Simulation summary

Crystal & System & Theory & r$_{min}$(V–C), charge state q = +3 [Å] & off-centre displacement of the V atom at charge +3 [Å] & r$_{min}$(V–C), charge state q = +2 [Å] & off-centre displacement of the V atom at charge +2 [Å] & r$_{min}$(V–C), charge state q = +1 [Å] & off-centre displacement of the V atom at charge +1 [Å] \\
\hline
4H-SiC & vanadium replacing C, Wyckoff 2a site, 4-fold coordinated by Si, mean neighbour distance 1.89 Å & hybrid DFT (HSE06) & 1.99 & 1.55 & 2.01 & 1.47 & 2.13 & 1.27 \\